Calculated properties

[GGA-PBEsol] trigonal AuCu2Sn3 (space group P-3m1, no. 164), Al dopant on a Sn site (Al_Sn) (site 2 of 3), substituted fraction x = 1/18: density of states within about 0.4 eV of the Fermi energy = 0.329 states/eV per atom
[r²SCAN+rVV10] (100)-oriented tetragonal V8N surface (space group P42/mnm, no. 136), thickness t = 17.2 Å: electron work function = 4.86 eV